formula; space group; method; visible light transmission (VLT) through a 10 nm film [%]; spectral width of the hyperbolic regime [eV]; avg. Im ε_inter for λ from 800 to 2500 nm
AgCaO2; Cmmm; DFT-r2SCAN; 70; 0.27; 17